SCAN predicts that Zr6CO (P312) (remark: doubtful: it includes the strain energy of another functional's geometry) has an alloy formation enthalpy from the P6322 parent compounds Zr3O and Zr3C of -29.04 meV/atom.